With DFT-r2SCAN, we obtain for diffusion of the pair of substitutional Si and a vacancy on Ti sites along the Σ5 (001) twist grain boundary in rock-salt TiN (remark: not checked against measurements) an E_seg relative to the same defect in bulk TiN (negative = bound) of -2.23 eV.